Computed values

Crystal & Symmetry & System & Method & Remark & Result \\
\hline
Ti(cyclo[CCHCHCHCH])(N(CH3)2)3 adsorbed on Al-terminated Al3Ti(110) & - & - & rev-vdW-DF2 & - & q$_{ads}$ (Bader) -1.50 e; adsorption-induced work function change at a coverage of one adsorbate per 1.87 nm² -0.75 eV; highest unscaled harmonic adsorbate frequency ω$_{max}$ 3130 cm^-1 \\
amorphous SiO$_2$ with 4.1 OH/nm² & - & reaction O-H* + HfCp(NMe2)3 → O-Hf(C5H5)(NMe2)2* + HNMe2 (HfCp(NMe2)3 = (cyclopentadienyl)tris(dimethylamido)hafnium) at a full inhibitor layer of butanoic acid (bound by nPrCOOH + OH* → C4H7O2* + H2O; 3.4 per nm²), less one molecule per cell,, surface cell area 1.45 nm² & optB88-vdW//r²SCAN+rVV10 & not checked against measurements; one patch of a glass that a learned potential made; the separated products may be too high; the slab has a lower form & E(separated products) − E(separated reactants) -1.94 eV \\
pair of neutral He and Sn atoms in vacuum & - & lowest electronic state identified & scalar-relativistic r²SCAN & - & E$_{HOMO}$ at R = 2.4 Å -4.37 eV; E$_{HOMO}$ at R = 2.6 Å -4.38 eV \\
bare Ru(0001) & - & surface Ru atom (bonded to H and 9 Ru; level with the adsorbate-free surface's top heavy atom; one of 4 alike) beside reacted SiH3Cl (split into ClSi (on Ru) and 3 × H (on Ru)), coverage 0.99 per nm² & r²SCAN on r²SCAN+rVV10 geometries & other products may be lower & Bader atomic charge q(Ru) in the electronic ground state 0.02 e; final-state partial charge on Ru from Bader analysis, including the charge of the core hole -0.26 e \\
MgCo$_6$Ge$_6$ & #191 & relaxed using the r2SCAN functional & PBEsol + Boltzmann transport with a constant mean free path & the same calculation in r2SCAN missed its lab check; so anisotropic that a polycrystal's value can lie far from the mean & n$_H$(295 K) from the magnitude of the mean Hall coefficient 3.44 ×10²² cm⁻³; Hall mobility at 295 K normalized to a 1 nm mean free path 1.07 cm2/V·s \\
gaseous GeH2(CO)⁻ & - & doublet, anion of: carbonyldihydridogermanium & ωB97X-D3(BJ) & - & Ge–H interatomic distance (central atom to ligand) 1.594 Å; distance between Ge and C 2.105 Å; C-Ge-H bond angle 94 °; bond angle ∠(H–Ge–H) 95 ° \\
slab model of the orthorhombic Pca21 ZrO$_2$ (111) surface (free-standing, 5 cation layers) & - & polarization along c, 1 F⁻ adsorbed on the positive surface and 1 O replaced by F on the negative surface per 46 Å² cell & r²SCAN+rVV10 & not checked against measurements & effective coordination number CN_eff for cation plane 1, starting from the surface with positive polarization charge 5.8; effective coordination number CN_eff for cation plane 2, starting from the surface with positive polarization charge 6.7; effective coordination number CN_eff for cation plane 3, starting from the surface with positive polarization charge 6.8; effective coordination number CN_eff for cation plane 4, starting from the surface with positive polarization charge 6.7; effective coordination number CN_eff for cation plane 5, starting from the surface with positive polarization charge 5.8 \\
amorphous Al2O3 with 7.2 OH per nm² & - & tetrakis(dimethylamido)hafnium adsorbed on a full inhibitor layer of bis(dimethylamino)dimethylsilane (bound by SiMe2(NMe2)2 + H* → SiC4H12N* + C2H7N; 1.8 per nm²), 1.11 nm² cell & r²SCAN+rVV10 & not checked against measurements; one patch of a glass that a learned potential made; the slab has a lower form & adsorption energy for molecular (undissociated) adsorption, negative if favourable -0.64 eV \\
amorphous Si3N4 with 4.3 NH2 and 4.3 NH per nm² & - & reaction [C2H3O2]* + RuCpEt(CO)2 → [C2H3O2]Ru(C5H5)Et(CO)* + CO (RuCpEt(CO)2 = dicarbonyl(cyclopentadienyl)(ethyl)ruthenium) at a full inhibitor layer of acetic acid (bound by AcOH + NH2* → C2H3O2* + NH3; 4.3 per nm²), less one molecule per cell,, 1.16 nm² cell & r²SCAN+rVV10 & not checked against measurements; an unconfirmed saddle; its edge-sharing tetrahedra may be unusually reactive; one patch of a glass that a learned potential made; the slab has a lower form & TS energy relative to separated reactants 1.71 eV; transition-state energy relative to the adsorbed state 2.57 eV \\
D019 MoRh3 & P63/mmc & - & r²SCAN + Boltzmann transport & this method missed its lab check & ρ$_a$(673 K), phonon-limited 45.4 uOhm cm; ρ$_c$(673 K), phonon-limited 44.7 uOhm cm; ρ$_{ph}$,avg at 673 K (average over directions) 45.1 uOhm cm \\
H-passivated Si(110) & - & neutral Al atom on Si's site, cell area 1.25 nm² & r²SCAN+rVV10 & - & Hirshfeld charge of the Al atom (in the top atomic layer) 0.13 e; Hirshfeld charge of the Al atom (in the second atomic layer) 0.06 e; Hirshfeld charge of the Al atom (in the third atomic layer) 0.05 e; Hirshfeld charge of the Al atom (in the fourth atomic layer) 0.05 e; Hirshfeld charge of the Al atom (in the sixth atomic layer) 0.05 e; Hirshfeld charge of the Al atom (in the top atomic layer, without that site's H) 0.21 e \\
NaAu2 & Fd-3m & r2SCAN structure & PBEsol + Boltzmann transport with a constant mean free path & the same calculation in r2SCAN missed its lab check & weak-field ordinary Hall coefficient at 295 K -1.66 ×10⁻¹⁰ m³/C \\
amorphous InGaZnO4 of low density (4.75 g/cm³) & - & O atom (bonded to 2 In and 1 Ga; 3.90 Å from the defect) (the lower in coupling of 2 such) at interstitial H (charge -1; as H on metal; nearest metals Ga at 1.5 Å, In at 3.0 Å, Ga at 3.2 Å, Ga at 3.4 Å and Ga at 3.5 Å) & HSE06 on r²SCAN geometries & such values missed their lab check; a learned potential made the glass; usually not the lowest form at this charge & C_Q(¹⁷O) -4.03 MHz \\
antipolar orthorhombic (Pbca) ZrO2 with Ti on 6.25% of the cation sites & - & clamped to the polar phase's (111) plane at +3% biaxial strain, in its own lowest orientation, one quasi-random Zr30Ti2O64 cell & r²SCAN+rVV10 & - & average Bader charge of Ti 2.35 e; average Bader charge of Zr 2.69 e; average Bader charge of O -1.33 e \\
cation-codoped polar orthorhombic HfO$_2$ containing Ba (6.25% of cation sites) and Mo (6.25% of cation sites) & - & zero pressure, one Hf$_{28}$Ba$_2$Mo$_2$O$_{64}$ SQS & r²SCAN & not checked against measurements & calculated VBM–CBM gap (counting any defect levels) 2.19 eV \\
one cadmium atom on free-standing graphene with a double vacancy whose 4 edge atoms are replaced by oxygen & - & - & HSE06+rVV10 on r²SCAN+rVV10 geometries & the same calculation in r2SCAN+rVV10 missed its lab check & binding energy at the global-minimum site with respect to the free atom, positive if bound 0.17 eV; ΔE$_{TS}$ for atom permeation, referenced to the gas-phase atom 2.92 eV; ΔE$_{min}$ (ref. adatom on pristine sheet) 0.00 eV; energy relative to an adatom on the pristine sheet at the transition state for passing through 3.10 eV \\
aqueous [Au(NH$_3$)$_2$(H$_2$O)$_2$]³⁺ ion & - & square-planar geometry, singlet state & B3LYP-D4/C-PCM with no outer waters & - & distance from the most positive H to its bonded O atom 0.979 Å; zero-point energy (ZPE) 346.4 kJ mol⁻¹; coordination number of Au 4 \\
atomic hydrogen on the aluminum/nickel-terminated NiAl(110) surface precovered with iodine at 3.2 atoms/nm² & - & supercell area of 0.94 nm² & RPBE//rev-vdW-DF2 & the same calculation in rev-vdW-DF2 missed its lab check on clean surfaces & reaction energy of formation from gaseous H$_2$ -0.19 eV; shift in adsorption energy vs. the clean surface (positive if weaker) -0.01 eV \\
CH$_3$CNCH$_3$(a) → CH$_3$CNCH$_2$(a) + H(a) on the Al-terminated (001) face of θ-CuAl$_2$ & - & - & RPBE//rev-vdW-DF2 & - & forward barrier E$_a$,fwd, referenced to the adsorbed reactant 0.92 eV \\
Br in place of one Al atom 4.3 Å below the Al/Rh-terminated RhAl(110) surface & - & - & r²SCAN+rVV10 on rescaled rev-vdW-DF2 geometries & the same calculation in rev-vdW-DF2 missed its lab check on pure metals & formation energy of substitutional Br on the Al site relative to HBr(g) − 1/2 H$_2$(g) and Al(s) 6.75 eV \\
initially clean InP(110) after adsorption of 16.3 F atoms per nm² & - & reaction F(g) → F(surface), 1.47 nm² supercell & r²SCAN+rVV10 & this method missed its lab check on metals; a rebuilt layer, which a real surface needn't reach & coverage-averaged reaction energy, 0 → this coverage -4.36 eV \\
surface reaction CH$_3$C(O)$_2$CHC(CH$_3$)O(ads) → acac(ads) + O(ads) on Ni(111) & - & acac: acetylacetonate & rev-vdW-DF2 & - & TS C···O distance (bond cleavage) 1.74 Å; magnitude of the TS imaginary frequency with the slab atoms held fixed 319 cm^-1; total net Bader charge of the adsorbed species in the TS geometry -1.60 e; E$_{ZPE}$(TS) − E$_{ZPE}$(IS) -0.03 eV \\
bare Mo(110) & - & full inhibitor layer of CF3COOH (bound by CF3COOH → C2OF3* + O* + ½ H2), 1.54 nm² cell, 3.9 molecules per nm² & rev-vdW-DF2//r²SCAN+rVV10 & r2SCAN+rVV10 missed its lab check on layers' densities and losses; the first product reacted further & reaction energy per molecule, averaged over the layer -3.49 eV; reaction energy for re-adsorption of the most weakly bound molecule -2.40 eV \\
Ni$_2$Si & #62 & randomly distributed substitutional Si on Ni sites, 18% of Ni sites, equivalent to 12.0 per 100 total lattice sites & PBEsol & many defects may have changed form on relaxing; a cell changed shape, which a film might not allow & smallest nearest-neighbour separation between silicon atoms 2.35 Å; closest Si···Ni contact 2.21 Å; smallest nearest-neighbour separation between nickel atoms 2.40 Å \\
Zr$_4$Al$_3$ & #191 & - & RPBE//rev-vdW-DF2 & not checked against measurements & Gibbs formation energy at 200 °C, harmonic phonons -0.433 eV/atom; Gibbs formation energy at 300 °C, harmonic phonons -0.427 eV/atom; Gibbs formation energy at 400 °C, harmonic phonons -0.421 eV/atom \\
monoclinic HfO$_2$ & #14 & $\mathrm{C_{i}}$, total spin moment of 0 μB in the +4 charge state and 1 μB in the +3 charge state, with a metastable structure in the +3 charge state & HISS & one charge is never the lowest (negative U); such values missed their lab check & lattice relaxation energy in charge state +4, starting from the relaxed structure of charge state +3 1.36 eV; Huang-Rhys parameter for charge state +4, from the relaxed geometry of charge state +3 41; accepting-mode phonon energy ħΩ for charge state +4, along the +4/+3 configuration coordinate 29 meV; lattice relaxation energy in charge state +3, starting from the relaxed structure of charge state +4 1.09 eV; Huang-Rhys parameter for charge state +3, from the relaxed geometry of charge state +4 32; accepting-mode phonon energy ħΩ for charge state +3, along the +4/+3 configuration coordinate 28 meV \\
gas-phase dissociation Sn(OtBu)3⁻ → Sn(OtBu)2⁻ + OtBu & - & - & ωB97M-V//ωB97X-D3(BJ) & not checked against measurements & dissociation energy D_0 3.79 eV \\
OsSi & Pm-3m & interstitial Si, in an open site, not as a dumbbell, lowest such form found & r²SCAN & - & relaxation volume V$_{rel}$ calculated with a supercell of 108 lattice sites 24.9 Å^3 \\
reaction Ti(N(CH3)2)3(NH3)(Cp)* → Ti(N(CH3)2)2(NH3)(Cp)* + N(CH3)2* on N/Ti-terminated TiN(100) & - & - & r²SCAN+rVV10//rev-vdW-DF2 & this method puts whole depositions too far uphill & ΔE$_{rxn}$ (species adsorbed separately) -0.36 eV \\
wurtzite-structure AlN with 6.25% cation-site occupancy by hafnium and 2.08% charge-compensating metal-site vacancies & - & (0001) layer biaxially strained by -2%, one Al$_{44}$Hf$_3$N$_{48}$ quasirandom cell, no configurational averaging & r²SCAN+rVV10 & not checked against measurements & static k value perpendicular to the c-axis at fixed strain 8.04; static dielectric tensor component ε$_{33}$ at fixed strain 9.62 \\
ZrOsGe & #189 & relaxed using the r2SCAN functional & r²SCAN + SOC & - & ⟨v$_F$⟩ 5.04 ×10⁵ m/s \\
HfCp2Cl2 adsorbed on Si(100)-(2×1), with one OH and one H on each dimer, and every OH on the same side of the row & - & coverage 0.85 per nm², intact & r²SCAN+rVV10 & - & adsorbate net charge from Bader analysis 0.03 e; vacuum level shift upon adsorption -0.23 eV \\